| Formula | Space group | Functional | Average Bader charge of Sr [e] | Average Bader charge of Cu [e] | Average Bader charge of Zn [e] | Average Bader charge of Al [e] |
|---|---|---|---|---|---|---|
| Sr2Cu3ZnAl4 | P-4m2 | r²SCAN | 1.34 | -1.60 | -1.01 | 0.78 |